r2SCAN run on Si dangling bond (backed by two Si and one Ge) with added H near the interface of nitrided SiO2 on Si0.75Ge0.25(110) strained to Si, depth in Si₀.₇₅Ge₀.₂₅ = 0.7 Å, relative to interface 1 (remark: one site in one model; a lower structure may be missing; the same calculation in HSE06 missed its lab check) finished: binding energy (positive if bound) relative to interstitial H 9.5 Å into the Si0.75Ge0.25 (Fermi level at the VBM of Si0.75Ge0.25) = 2.32 eV, binding energy (positive if bound) relative to interstitial H 9.5 Å into the Si0.75Ge0.25 (Fermi level at mid-gap of Si0.75Ge0.25) = 2.59 eV, binding energy (positive if bound) relative to interstitial H 9.5 Å into the Si0.75Ge0.25 (Fermi level at the CBM of Si0.75Ge0.25) = 2.26 eV